Calculations on gaseous ReO2(NH2) (name: amidodioxorhenium) with ωB97M-V//ωB97X-D3(BJ) yield an energy change of the cation on relaxation from the neutral geometry of -0.09 eV and a change in anion energy upon geometry optimization from the neutral structure of -0.68 eV.
Calculations on gaseous Sn(OtBu)2 (name: bis(tert-butoxo)tin) with ωB97M-V//ωB97X-D3(BJ) yield an energy change of the cation on relaxation from the neutral geometry of -0.37 eV and a change in anion energy upon geometry optimization from the neutral structure of -0.26 eV.
Calculations on gaseous PtBr2 (name: platinum dibromide) with ωB97M-V//ωB97X-D3(BJ) (remark: a ground state's spin is unsure) yield an energy change of the cation on relaxation from the neutral geometry of -0.03 eV.
Calculations on gaseous TaCl5(NMe3) (name: pentachloro(trimethylamine)tantalum) with ωB97M-V//ωB97X-D3(BJ) yield a cation ΔE$_{relax}$ (neutral geometry → loosely bound fragments) of -1.99 eV and a change in anion energy upon geometry optimization from the neutral structure of -0.31 eV.
Calculations on gaseous ScEtCl2 (name: dichloro(ethyl)scandium) with ωB97M-V//ωB97X-D3(BJ) yield an energy change of the cation on relaxation from the neutral geometry of -0.86 eV and an anion relaxation energy, E(rearranged minimum) − E(neutral geometry) of -0.48 eV.
Calculations on gaseous Si(iPr)Cl3 (name: trichloro(isopropyl)silane) with ωB97M-V//ωB97X-D3(BJ) yield an energy change of the cation on relaxation from the neutral geometry of -0.91 eV.
Calculations on gaseous NbH4 (name: niobium tetrahydride) with ωB97M-V//ωB97X-D3(BJ) yield an energy change on relaxation and rearrangement of the cation after vertical ionization of -0.82 eV and a change in anion energy upon geometry optimization from the neutral structure of -0.15 eV.
Calculations on gaseous CoOBr2 (name: dibromooxocobalt) with ωB97M-V//ωB97X-D3(BJ) (remark: spin-contaminated) yield an energy change on relaxation and rearrangement of the cation after vertical ionization of -1.71 eV.
Calculations on gaseous Ir(SiH3)(CO) (name: carbonyl(silyl)iridium) with ωB97M-V//ωB97X-D3(BJ) yield an energy change on relaxation and rearrangement of the cation after vertical ionization of -0.77 eV and a change in anion energy upon geometry optimization from the neutral structure of -0.79 eV.
Calculations on gaseous SiF2(OEt) (name: ethoxodifluorosilicon) with ωB97M-V//ωB97X-D3(BJ) yield an energy change of the cation on relaxation from the neutral geometry of -1.58 eV and a change in anion energy upon geometry optimization from the neutral structure of -0.88 eV.
With ωB97M-V//ωB97X-D3(BJ), we obtain for gaseous SiMe(NH2) (name: amido(methyl)silicon) an energy change of the cation on relaxation from the neutral geometry of -0.42 eV.
With ωB97M-V//ωB97X-D3(BJ), we obtain for gaseous PtS2 (name: platinum disulfide) (remark: spin-contaminated; a ground state's spin is unsure) an energy change on relaxation and rearrangement of the cation after vertical ionization of -0.73 eV.